| Crystal | Space group | System | Theory | Average O–Si bond length over 3 bonds to the defect O [Å] |
|---|---|---|---|---|
| 4H-SiC | P63mc | Ge on Si's site next to O on C's site, 4H polytype, charge +2, C3v symmetry | PBEsol at r²SCAN's lattice | 1.939 |
| sinoite (Si₂N₂O) | - | oxygen-on-nitrogen antisite defect, charge +1, C1 symmetry | HSE06 at r²SCAN's lattice | 1.782 |